Computed values

| Formula | Symmetry | Functional | Result |
|---|---|---|---|
| SrPdIrO6 | P-31c, no. 163 | r²SCAN | nearest neighbours (Ir–O) 1.93 Å; nearest neighbours (Pd–O) 1.99 Å; nearest neighbours (Sr–O) 2.51 Å |
| Li3As | P63/mmc, no. 194 | r²SCAN | nearest neighbours (Li–As) 2.51 Å; nearest neighbours (Li–Li) 2.57 Å |
| Hg2Sb2O7 | Fd-3m | r²SCAN | nearest neighbours (Sb–O) 1.98 Å; nearest neighbours (Hg–O) 2.25 Å |
| K3Gd(BH4)6 | P21/c, no. 14 | r²SCAN | nearest neighbours (B–H) 1.21 Å; nearest neighbours (Gd–H) 2.31 Å; nearest neighbours (K–H) 2.62 Å |
| Ge2Te3 | P-31m, no. 162 | r2SCAN+rVV10 | nearest neighbours (Ge–Ge) 2.41 Å; nearest neighbours (Ge–Te) 2.58 Å |
| K5La4Si4O16F | I-4 | r²SCAN | nearest neighbours (Si–O) 1.63 Å; nearest neighbours (La–O) 2.45 Å; nearest neighbours (K–O) 2.60 Å; nearest neighbours (La–F) 2.75 Å; nearest neighbours (K–F) 2.77 Å |
| Ba2SnSe2S2 | P21/m, no. 11 | r2SCAN+rVV10 | nearest neighbours (Sn–S) 2.39 Å; nearest neighbours (Sn–Se) 2.50 Å; nearest neighbours (Ba–S) 3.20 Å |
| Sr3MnTiO7 | I4mm, no. 107 | r2SCAN+U | nearest neighbours (Mn–O) 1.90 Å; nearest neighbours (Ti–O) 1.93 Å; nearest neighbours (Sr–O) 2.49 Å |
| CaHI | P4/nmm, no. 129 | r2SCAN+rVV10 | nearest neighbours (Ca–H) 2.34 Å; nearest neighbours (Ca–I) 3.24 Å |
| La2CoInO6 | P21/c | r2SCAN+U | nearest neighbours (Co–O) 1.94 Å; nearest neighbours (In–O) 2.14 Å; nearest neighbours (La–O) 2.40 Å |
| Sr2MnNbO6 | C2/m, no. 12 | r2SCAN+U | nearest neighbours (Mn–O) 1.92 Å; nearest neighbours (Nb–O) 1.96 Å; nearest neighbours (Sr–O) 2.58 Å |
| LaGaTeO6 | P-31c | r²SCAN | nearest neighbours (Te–O) 1.93 Å; nearest neighbours (Ga–O) 1.99 Å; nearest neighbours (La–O) 2.46 Å |